crystal; symmetry; method; result
Y2AgIn8; P4/mmm; r2SCAN; "average Bader volume per Y atom 17.5 Å^3; average Bader volume per Ag atom 21.1 Å^3; average Bader volume per In atom 26.8 Å^3"
BaCaCrF7; P2/c; r2SCAN+U; magnetization M 0.30 μB per atom
AgMn3Cr8S16; R3m; r2SCAN; "unscreened plasma frequency 0.95 eV; RMS Fermi velocity 1.56 ×10⁵ m/s; ρλ 89.4 ×10⁻¹⁶ Ω m²; lowest Drude plasma frequency 0.70 eV; ħω_p (max) 1.05 eV; best-axis ρλ 74.2 ×10⁻¹⁶ Ω m²"
Y2Pd5In; I4mm; r2SCAN; "CIELAB lightness 76; a* (CIELAB colour) 1; CIELAB b* -1; CIELAB chroma C* 1"
La2PdCuSi2; P-6m2; r2SCAN; "G 41.8 GPa; Young modulus 109 GPa; Poisson ratio 0.30; crystal density 6.32 g/cm3; bulk modulus B 90.3 GPa; universal elastic anisotropy index 0.06"
W3Al2GeSi3; C2; r2SCAN; "minimum Al–Si interatomic distance 2.53 Å; minimum W–Ge interatomic distance 2.56 Å; minimum W–Si interatomic distance 2.57 Å"
Ba2YUO6; I4/m; r2SCAN+U; "average Bader charge of Ba 1.58 e; average Bader charge of Y 2.22 e; average Bader charge of U 2.77 e; average Bader charge of O -1.36 e"
CaLa3Rh; Pm-3m; r2SCAN; "volume-specific absorption cross-section σ_abs/V of a small sphere in H₂O (400–700 nm) 26 μm²/μm³; volume-specific absorption cross-section σ_abs/V of a small sphere in H₂O (700–1350 nm) 7.3 μm²/μm³"
Fr2Mn3Cl8; C2/m; r2SCAN+U+rVV10 shifted to the HSE06 gap; "principal index of refraction at λ = 589 nm with vibration direction 17° from c 1.72; refractive index for 589 nm light polarised parallel to the b-axis 1.72; principal refractive index at 589 nm (34° from a) 1.73"
YAuSi3; P2/m; r2SCAN; "principal EFG component Vzz at the Y site 1.59 ×10²¹ V/m²; electric field gradient asymmetry η at the yttrium nucleus 0.14"
CsSrMn2Br8; P-3; r2SCAN+U+rVV10; formation energy -1.48 eV per atom
Ba4B2ON4; Cmce; r2SCAN; "number of electrons in occupied 2p states per N atom 4.4; occupied N 2p band center relative to the valence band maximum -1.91 eV"